1. Cu (Fm-3m), interstitial N at the coherent twin boundary on (111): RPBE on r²SCAN geometries (remark: not checked against measurements) defect–fault interaction energy at the energetically preferred fault site, negative if attractive -0.102 eV
2. Mn substituting for one Mo atom 0.7 Å beneath the stepped Mo(321) surface: RPBE on rescaled rev-vdW-DF2 geometries (remark: the same calculation in rev-vdW-DF2 missed its lab check on pure metals; reference state: its moment differs between functionals, so its structure may too) segregation energy E_seg with respect to the same type of site at a depth of 4.0 Å (negative if this site is favoured) -0.42 eV
3. AlP (F-43m), N on P's site at the intrinsic stacking fault on (111), charge 0: PBEsol on rescaled r²SCAN geometries (VASP) (remark: not checked against measurements) ΔE_seg (site adjacent to the fault plane, nearest position, negative = segregation favored) -0.007 eV, ΔE_seg (most favorable site near the fault, negative = segregation favored) -0.020 eV
4. Ir (iridium) (No. 225), Ge_Ir at the (111) intrinsic stacking fault: DFT-r2SCAN (remark: not checked against measurements) ΔE_seg (site adjacent to the fault plane, nearest position, negative = segregation favored) -0.268 eV
5. Al (aluminum) (No. 225), manganese on an aluminum site at a coherent twin boundary (CTB) on (111): DFT-r2SCAN (remark: not checked against measurements; the reference site may not be converged) ΔE_seg (site adjacent to the fault plane, nearest position, negative = segregation favored) 0.022 eV, ΔE_seg (most favorable site near the fault, negative = segregation favored) 0.019 eV
6. Ta (Im-3m), Ir on Ta's site at the top of the slip by 1/2[1-11] on (110): DFT-r2SCAN (remark: not checked against measurements) ΔE_seg (site adjacent to the fault plane, nearest position, negative = segregation favored) 0.250 eV, ΔE_seg (most favorable site near the fault, negative = segregation favored) 0.022 eV, Δγ per 1% of sites (dilute random solution estimate) 18.4 mJ/m²
7. SiC (silicon carbide) (No. 216), Al_C at the (111) intrinsic stacking fault, defect charge of -1: HSE06 on r²SCAN geometries (VASP) (remark: not checked against measurements; uncertain by about 0.01 eV from the potential step across the fault) dopant segregation energy at the site closest to the fault plane, taken from the side of the polar fault with the lower dopant energy, negative values meaning segregation is favored 0.126 eV, minimum segregation energy over sites near the planar fault, for the side of the polar fault on which the defect has the lower energy, negative if bound to the fault 0.004 eV
8. RuAl (ruthenium aluminide) (No. 221), Nb_Ru at the (110) APB, fault vector 1/2[1-11], slid laterally off the ideal configuration: RPBE on r²SCAN geometries (remark: not checked against measurements; the reference site may not be converged) ΔE_seg (site adjacent to the fault plane, nearest position, negative = segregation favored) -0.162 eV
9. TiN (titanium mononitride) (No. 225), Si substituting for N at the cation-centred (111) coherent twin boundary: DFT-r2SCAN (remark: not checked against measurements) ΔE_seg (site adjacent to the fault plane, nearest position, negative = segregation favored) -0.821 eV, Δγ per 1% of sites (dilute random solution estimate) -23.0 mJ/m²
10. Ag (elemental silver) (No. 225), La_Ag at the (111) intrinsic stacking fault: RPBE on rescaled r²SCAN geometries (VASP) (remark: not checked against measurements) ΔE_seg (site adjacent to the fault plane, nearest position, negative = segregation favored) -0.028 eV
11. Al3Sc (scandium trialuminide) (No. 221), Pd_Al at the (111) APB, fault vector 1/2[1-10]: PBEsol on rescaled r²SCAN geometries (VASP) (remark: not checked against measurements) ΔE_seg (site adjacent to the fault plane, nearest position, negative = segregation favored) 0.241 eV, ΔE_seg (most favorable site near the fault, negative = segregation favored) 0.134 eV
12. C (carbon) (No. 227), S_C at the (111) intrinsic stacking fault, defect charge of 0: PBEsol on rescaled r²SCAN geometries (VASP) (remark: not checked against measurements; a lower structure may be missing) ΔE_seg (site adjacent to the fault plane, nearest position, negative = segregation favored) -0.473 eV
13. RhAl (rhodium aluminide) (No. 221), Sc_Rh at the (110) APB, fault vector 1/2[1-11], slid laterally off the ideal configuration: PBEsol on r²SCAN geometries (remark: not checked against measurements) ΔE_seg (site adjacent to the fault plane, nearest position, negative = segregation favored) -1.069 eV
14. Ru (ruthenium metal) (No. 225), Te_Ru at the (111) intrinsic stacking fault: RPBE on rescaled r²SCAN geometries (VASP) (remark: not checked against measurements; the reference site may not be converged) ΔE_seg (site adjacent to the fault plane, nearest position, negative = segregation favored) 0.795 eV, ΔE_seg (most favorable site near the fault, negative = segregation favored) -0.024 eV
15. W in place of one Si atom in the top plane of the Si-terminated MnP-type RhSi(011) surface, lattice constants ordered b < a < c: rev-vdW-DF2 (remark: this method missed its lab check on pure metals; magnetic, but relaxed without spin; reference state: a whole plane shifted sideways, so it may depend on the slab's size) segregation energy E_seg with respect to the same type of site at a depth of 4.2 Å (negative if this site is favoured) 0.34 eV
16. ZnTe (zinc telluride) (No. 216), interstitial helium at an intrinsic stacking fault on the (111) plane, defect charge of 0: HSE06 on r²SCAN geometries (remark: not checked against measurements) defect–fault interaction energy at the energetically preferred fault site, negative if attractive -0.098 eV